DFT results

PBEsol on rescaled r2SCAN geometries gives an isolated 1.05 nm thick (110) slab of ruthenium aluminide (RuAl) (space group #221) (thickness of 5 atomic planes) (remark: functionals differ widely on its moments) a largest atomic moment, m_max of 0.00 μ_B.
PBEsol predicts that (110) cleavage with Sb replacing Fe atoms at the fracture plane in iron (Fe) (space group #229) (Γ_Sb = 4.55 nm⁻² (1 per 4 primitive 2D cells), cell charge q = 0, cleaved between atomic planes spaced by 1.97 Å) has a largest magnetic moment on any atom after rigid separation by 2.2 Å of 2.57 μ_B and a largest magnetic moment on any atom after complete rigid separation of 2.56 μ_B.
RPBE on rescaled r2SCAN geometries gives a free-standing 0.22 nm thick (100) film of CoSi (space group P213) (4 atomic layers, both faces Co/Si-terminated and cut 0.87 Å above the next Co/Si layer) (remark: the relaxation wasn't fully converged; functionals differ widely on its moments) a largest atomic moment, m_max of 0.69 μ_B, a lowest signed atom-resolved magnetic moment (positive along the largest moment) of -0.03 μ_B and a net total of the atom-resolved magnetic moments (4-atom cell) of 1.32 μ_B.
PBEsol on rescaled r2SCAN geometries predicts that a free-standing 2.16 nm thick (0001) film of TaN (space group P-6m2) (15 atomic layers, both faces Ta-terminated) (remark: functionals differ widely on its moments) has a largest atomic moment, m_max of 0.00 μ_B.
RPBE on rescaled r2SCAN geometries gives an isolated 0.44 nm thick (11-20) slab of tungsten carbide (WC) (space group #187) (thickness of 3 atomic planes) (remark: functionals differ widely on its moments) a largest atomic moment, m_max of 0.08 μ_B, a lowest signed atom-resolved magnetic moment (positive along the largest moment) of -0.01 μ_B and a net total of the atom-resolved magnetic moments (6-atom cell) of 0.16 μ_B.
RPBE on rescaled r2SCAN geometries predicts that an isolated 0.8 nm thick (0001) slab of molybdenum phosphide (MoP) (space group #187) (5 atomic planes, top and bottom surfaces terminated by molybdenum) (remark: functionals differ widely on its moments) has a largest atomic moment, m_max of 0.00 μ_B.
RPBE on rescaled PBEsol geometries predicts that a freestanding nanowire (growth direction [111], diameter 0.56 nm) of cobalt (Co) (space group #225) (14 atoms in one repeat length) (remark: a lower magnetic state may have been missed) has a largest atomic moment, m_max of 1.92 μ_B, a lowest signed atom-resolved magnetic moment (positive along the largest moment) of 1.70 μ_B and a net total of the atom-resolved magnetic moments (14-atom cell) of 25.42 μ_B.
r2SCAN predicts that a freestanding nanowire (growth direction [0001], diameter 1 nm) of osmium (Os) (space group #194) (24 atoms in one repeat length) (remark: magnetic here, unlike the bulk, perhaps spuriously; functionals differ widely on its moments) has a largest atomic moment, m_max of 0.72 μ_B, a lowest signed atom-resolved magnetic moment (positive along the largest moment) of -0.10 μ_B and a net total of the atom-resolved magnetic moments (24-atom cell) of 3.42 μ_B.